Calculated properties

We ran MACE-MPA-0 (machine-learned potential) on a (100)-oriented δ-Ni2Si surface (10.0 Å thick film) and found that its E_surf is 1.9 J/m2.
We ran PET-MAD-S 1.6 (machine-learned potential) on a (110)-oriented half-Heusler YPtSb surface (9.2 Å thick film) and found that its E_surf is 1.2 J/m2.
We ran rigid-ion Morse (force field) on a (010)-oriented ordered Ge0.5Si0.5O2 surface (Cmmm, no. 65) (12.3 Å thick film) and found that its E_surf is 1.9 J/m2.
When a (010)-oriented FePdNi surface (Imm2, no. 44) (8.8 Å thick film) is calculated with MACE-MPA-0 (machine-learned potential), the E_surf is 2.0 J/m2.
We ran PBEsol on the (010) surface of TiSi2 (Immm) (8.5 Å film) (remark: doubtful: it includes the strain energy of another functional's geometry) and found that its E_surf is 2.0 J/m2.
We ran LDA on a (010)-oriented LiZrNbCu surface (Pmm2, no. 25) (10.9 Å thick film) (remark: doubtful: it includes the strain energy of another functional's geometry) and found that its E_surf is 1.7 J/m2.
When a (100)-oriented PtNiGeSi surface (Pmn2_1, no. 31) (3.5 Å thick film) is calculated with PBEsol, the E_surf is 1.4 J/m2.
We ran r2SCAN on a (100)-oriented ordered RuGe0.5Si0.5 surface (P2_1, no. 4) (14.3 Å thick film) (remark: doubtful: it includes the strain energy of another functional's geometry) and found that its E_surf is 1.9 J/m2.